DFT results

B3LYP-D4/C-PCM with 12 explicit outer waters gives [Cu(NH3)(H2O)4]2+ (solvent: water) (square pyramidal, doublet) an average Cu–NH3 bond length of 2.001 Å, a mean Cu–O(water) bond distance of 2.085 Å, a number of hydrogen bonds donated to outer-sphere water molecules of 10 and a no. of H-bonds accepted from outer H₂O of 1.